Compound  System  Theory  Remark  Energy of mixing from WS2 and MoS2 as such sheets [meV/atom]
Mo3WS8  sheet  HSEsol  doubtful: it includes the strain energy of another functional's geometry  -1.516